Simulation summary

Crystal & System & Theory & Result \\
\hline
Sr-substituted polar orthorhombic Hf0.5Zr0.5O2 with Sr on 3.12% of cation sites and 1.56% of the O sites vacant to compensate it & (001) thin film under -1% biaxial strain, one quasirandom Zr16Hf15SrO63 supercell & r2SCAN+rVV10 & mean atomic charge of Sr from Bader analysis 1.59 e; mean atomic charge of Hf from Bader analysis 2.72 e; mean atomic charge of Zr from Bader analysis 2.68 e; mean atomic charge of O from Bader analysis -1.36 e \\
orthorhombic antipolar HfO2 (space group No. 61, Pbca) containing strontium on 3.12% of its cation sites and charge-balancing oxygen vacancies on 1.56% of its O sites & +1% biaxial strain relative to the polar phase's (111) plane, lowest-energy orientation for this phase, one Hf31SrO63 SQS cell & r2SCAN+rVV10 & mean atomic charge of Sr from Bader analysis 1.60 e; mean atomic charge of Hf from Bader analysis 2.73 e; mean atomic charge of O from Bader analysis -1.37 e \\